Calculated properties

formula & symmetry & method & remark & result \\
\hline
Ta₄AlC₃(0001)/WS₂(0001), coincidence cell 2 & - & r2SCAN+rVV10 & - & shortest distance across the interface 2.52 Å; interfacial dipole 0.282 eV \\
Na₂Te(111)/SrCaSi(100) & - & r2SCAN+rVV10 & - & work of separation 0.891 J/m²; shortest distance across the interface 3.03 Å; interfacial dipole -0.198 eV \\
Pmn21 Cu2CdSiS4(010) on Fm-3m NaI(100) & - & r2SCAN+rVV10 with HSE06 band edges & - & valence band offset (Cu₂CdSiS₄ relative to NaI) 0.549 eV; conduction band offset (Cu₂CdSiS₄ relative to NaI) -1.56 eV \\
La₃BiO₆ (lanthanum bismuth oxide) & R-3 & DFT-r2SCAN & - & density 6.61 g/cc; energy above the lowest-energy combination of other phases 56 meV per atom; cohesive energy E_c 6.17 eV atom⁻¹ \\
YAg(110)/YTaO₄(001) & - & r2SCAN+rVV10 & this method failed a lab check: work of separation & work of separation 1.66 J/m² \\
Fddd Ag2SeO4(011) on Pa-3 PtP2(110) & - & r2SCAN+rVV10 & - & work of separation 1.48 J/m²; shortest distance across the interface 2.30 Å; interfacial dipole 0.115 eV \\
Zr(10-11) on SnF₃(100) & - & r2SCAN+rVV10 with HSE06 band edges & this method failed a lab check: a barrier's change between two metals on one substrate & Φ_Bn 1.07 eV; Φ_Bp 2.91 eV \\
Pmc21 AlGaN2(100) [wurtzite (11-20)] on Cmc21 Zn2PN3(100) & - & r2SCAN+rVV10 & - & work of separation 4.14 J/m²; shortest distance across the interface 1.94 Å; interfacial dipole 0.730 eV \\
GaN/In0.0625Al0.1875Ga0.75N on GaN(10−10) & - & HSE06 with spin–orbit coupling & this method failed a lab check: barrier for holes & valence band offset (GaN relative to In₀.₀₆₂₅Al₀.₁₈₇₅Ga₀.₇₅N) 0.0631 eV \\
P42/nmc HfO2(100) on F-43m ScAuSn(110) & - & r2SCAN+rVV10 & - & work of separation 1.91 J/m²; shortest distance across the interface 1.93 Å; interfacial dipole -1.36 eV \\
P4/mmm CoPt(100) on P-6m2 WC(10-10) & - & r2SCAN+rVV10 & - & work of separation 3.73 J/m²; shortest distance across the interface 1.81 Å; Φ(CoPt) − Φ(WC) -0.930 eV \\
W(110)–baddeleyite-structured HfO₂(111) interface & - & r2SCAN+rVV10 & - & equilibrium interfacial distance d_0 1.61 Å \\
I4/m Ta4N5(001) on F-43m CdTe(110) & - & r2SCAN+rVV10 with HSE06 band edges & this method failed a lab check: a barrier's change between two metals on one substrate & Φ_Bn 0.374 eV; Φ_Bp 0.917 eV \\
Al(110) on CaIn₂P₂(0001), coincidence cell 2 & - & r2SCAN+rVV10 with HSE06 band edges & this method failed a lab check: a barrier's change between two metals on one substrate & Φ_Bn 1.09 eV; Φ_Bp 0.0504 eV \\
ZrTe₂/ML GaTe junction & - & r2SCAN+rVV10 & - & unrelaxed work of separation W_sep 0.256 J/m²; monolayer–substrate separation 3.53 Å; work function Φ of the contact 5.04 eV; sheet-induced vacuum level shift -0.167 eV \\
film of TlCl(110) on Sb₂Te₂Se(0001) & - & r2SCAN+rVV10 with HSE06 band edges & - & valence band offset (TlCl relative to Sb₂Te₂Se) -1.15 eV; conduction band offset (TlCl relative to Sb₂Te₂Se) 0.904 eV \\